Calculations on the ligand transfer F* + GaCl3 → Cl* + GaFCl2, which hands Cl to a top Si atom (originally bonded to 3 O and 1 F) on amorphous SiO2 with 4.1×10¹⁴ F atoms/cm² (1.45 nm² supercell) with ωB97M-V//r2SCAN+rVV10 with a CCSD(T) cluster correction (remark: r2SCAN+rVV10 missed its lab check on barriers; one patch of a glass that a learned potential made; the surface is metastable, as it has a lower form) yield an activation energy Ea, referenced to the adsorbed state of 1.36 eV, an ETS relative to the separated reactants of 0.72 eV, a reverse activation barrier relative to the adsorbed products of 0.76 eV and an overall activation barrier including product desorption (maximum energy increase from any state to a subsequent one) of 1.61 eV.